DFT results

Within r2SCAN meta-GGA, Sb substituted at the Zr position in non-crystalline Zr$_{61}$Ni$_{39}$ (average over sites) (remark: a learned potential made the glass) is found to have a magnetic moment of Sb of 0.0 μB and a distance from Sb to its nearest atom of 2.56 Å.